{"compound": "MgFe2O4", "space_group": "Fd-3m, no. 227", "system": "at a temperature of 300 K", "method": "r2SCAN+U", "force from third-order IFCs as % of that from second-order IFCs at classical thermal displacements": 16, "% of heat-carrying phonon scattering from 4ph processes": 5, "percentage contribution of tunneling to thermal conductivity": 3}
{"compound": "W3MoTe6Se2", "space_group": "P-6m2", "system": "at 300 K", "method": "r2SCAN+rVV10", "force from third-order IFCs as % of that from second-order IFCs at classical thermal displacements": 14, "% of heat-carrying phonon scattering from 4ph processes": 3, "percentage contribution of tunneling to thermal conductivity": 0.00}